When TaNb2N3 in #31 ((001) biaxial strain, ε = +0.8%) is calculated with GGA-PBE, the volume per atom is 11.1 Å³/atom.
When Ni8GeSi7 in #6 ((100) biaxial strain, ε = -3%) is calculated with SevenNet-0 (machine-learned potential), the strain energy is 7.853 meV per atom and the half-trace of the in-plane stress tensor (compression negative) is -3.357 GPa.
When MnGa4 in #229 ((001) biaxial strain, ε = +3.6%) is calculated with GGA-PBEsol, the crystal density is 6.274 g/cm3, the mean nearest-neighbour distance is 2.432 Å, the minimum first-shell coordination distance d_min of Mn is 2.432 Å, the maximum distance from Mn to its first-shell neighbors is 2.432 Å and the ε⊥ (normal to the (001) plane) is -2.032 %.
When a 2D sheet of ZrSeTe is calculated with PW91, the work function Φ is 4.95 eV.
When Pb8Cd2S5Te5 in #8 (-1% strain applied along the [100] axis) is calculated with r²SCAN, the electron effective mass m* is 0.27 m_e.
We ran r²SCAN on PbFeF4 in #140 and found that its net magnetic moment μ is 0.67 μB/atom.
We ran TPSS on Ta3Co8Al in #160 (P = 15 GPa) and found that its electronic DOS in a window of about ±0.4 eV centered on the Fermi energy is 1.224 states/eV per atom, its spin polarization P close to the Fermi level is -16.31 % and its maximum site-projected spin moment is 0.380 Bohr magnetons.
When CoNiGeSi in Pmn21 is calculated with r²SCAN, the electronic DOS in a window of about ±0.2 eV centered on the Fermi energy is 0.359 states/eV per atom.